First-principles data

Sr$_2$Mg$_3$InAg$_2$ (I4mm) | MACE-MPA-0 (machine-learned potential) (remark: doubtful: the cell and its end members may not have kept one structure) | enthalpy of mixing ΔH$_{mix}$ from the P4/mmm end members SrMg$_2$Ag and SrIn$_2$Ag: -9.858 meV atom⁻¹